First-principles data

LDA + Kubo-Greenwood on PBEsol geometries predicts that a random distribution of Ti on the Al sublattice of Al (Fm-3m) (2.9 defects per 100 lattice sites, static lattice, directionally averaged) has a ρ_res of 14.1 μΩ-cm and a ρ_res/c (c = defect concentration) of 4.9 μΩ cm per % of sites. LDA + Kubo-Greenwood on PBEsol geometries gives a random distribution of Nb on the Ti sublattice of TiSi2 (Fddd) (Ti-site fraction 19%, overall site fraction 6.2/100, no phonons, direction-averaged) (remark: the extrapolation to zero broadening is over 20% unsure) a ρ_res of 10.7 μΩ-cm and a ρ_res/c (c = defect concentration) of 1.7 μΩ cm per % of sites. PBEsol + Kubo-Greenwood predicts that a random distribution of Cr on the W sublattice of W (Im-3m) (6.0 defects per 100 lattice sites, static lattice, directionally averaged) (remark: the extrapolation to zero broadening is over 20% unsure; spin-orbit coupling, which is left out, would probably raise it) has a ρ_res of 1.8 μΩ-cm and a ρ_res/c (c = defect concentration) of 0.30 μΩ cm per % of sites.